r2SCAN+rVV10 gives C13H12O4 (space group P21) a hole mass (along b) of 1.5 m_e.
r2SCAN+U+rVV10 predicts that Sn2VF8 (space group No. 12) has a hole mass (along b) of 2.6 m_e, a hole mass (at 29° from [101]) of 2.9 m_e and a hole mass (at 18° from [10−1]) of 10 m_e.
r2SCAN+rVV10 predicts that C26H10N4S4 (space group No. 2) has a hole mass (at 9° from c) of 2.4 m_e and a hole mass (at 9° from a) of 26 m_e.
r2SCAN+rVV10 gives CH5B9Br5Cs (space group No. 129) a hole mass (in the ab plane) of 2.1 m_e and a hole mass (along c) of 1.2 m_e.